DFT results

Calculations on MoPd4 (R-3m) with EAM (force field) yield a K_0 of 152 GPa.